Calculated properties

The neutral nitrogen vacancy in Sc₆Mg₂N [No. 225] was studied in DFT-r2SCAN, where its net magnetic moment of the vacancy supercell relative to the pristine supercell equals 4.51 Bohr magnetons.

A neutral Si vacancy in SiO2 [P6222] was studied in DFT-r2SCAN, where its net magnetic moment of the vacancy supercell relative to the pristine supercell equals 0.00 Bohr magnetons.

Within DFT-r2SCAN, the neutral boron vacancy in Sr₂B₂O₅ [No. 14] is found to have a net magnetic moment of the vacancy supercell relative to the pristine supercell of 1 Bohr magnetons.

The neutral manganese vacancy in α-NaMnO₂ [No. 12] was studied in r2SCAN+U, where its net magnetic moment of the vacancy supercell relative to the pristine supercell equals 3 Bohr magnetons.

Within DFT-PBEsol, the neutral platinum vacancy in ScPt₈ [No. 139] is found to have a net magnetic moment of the vacancy supercell relative to the pristine supercell of 0.00 Bohr magnetons.

Within DFT-r2SCAN, a neutral O vacancy in Sr2Al6O11 [Pnnm] is found to have a net magnetic moment of the vacancy supercell relative to the pristine supercell of 0.00 Bohr magnetons.

Within DFT-r2SCAN, the neutral selenium vacancy in RbCuPdSe₅ [No. 11] is found to have a net magnetic moment of the vacancy supercell relative to the pristine supercell of 0.00 Bohr magnetons.

A neutral N vacancy in Mg2NbN3 [C2/c] was studied in DFT-r2SCAN, where its net magnetic moment of the vacancy supercell relative to the pristine supercell equals 0.00 Bohr magnetons.

Within DFT-r2SCAN, a neutral In vacancy in Y6InSi2 [Immm] is found to have a net magnetic moment of the vacancy supercell relative to the pristine supercell of -1.45 Bohr magnetons.

Within DFT-r2SCAN, the neutral oxygen vacancy in ilmenite-type MnGeO₃ is found to have a net magnetic moment of the vacancy supercell relative to the pristine supercell of 0.00 Bohr magnetons.

Within DFT-r2SCAN, the neutral antimony vacancy in PtSbTe [No. 198] is found to have a net magnetic moment of the vacancy supercell relative to the pristine supercell of 0.00 Bohr magnetons.

The neutral zirconium vacancy in ZrCoSn [No. 189] was studied in DFT-r2SCAN, where its net magnetic moment of the vacancy supercell relative to the pristine supercell equals 0.00 Bohr magnetons.

The neutral nitrogen vacancy in YTaN₂ [No. 62] was studied in DFT-r2SCAN, where its net magnetic moment of the vacancy supercell relative to the pristine supercell equals 0.00 Bohr magnetons.

A neutral Lu vacancy in Lu2ZrO5 [C2/c] was studied in DFT-r2SCAN, where its net magnetic moment of the vacancy supercell relative to the pristine supercell equals 1 Bohr magnetons.

Within DFT-r2SCAN, the neutral strontium vacancy in ordered Sr₀.₅Ca₀.₅O₂ [No. 12] is found to have a net magnetic moment of the vacancy supercell relative to the pristine supercell of 2 Bohr magnetons.

Within r2SCAN+rVV10, the neutral tellurium vacancy in TeSe [No. 1] is found to have a net magnetic moment of the vacancy supercell relative to the pristine supercell of 0.00 Bohr magnetons.